Q: What does r2SCAN meta-GGA give for La3N2Se in C2/m?
A: The average DOS within approximately ±0.4 eV of the Fermi level is 0.248 states/eV per atom and the highest Gamma-point phonon wavenumber of the calculated cell is 368.5 cm⁻¹.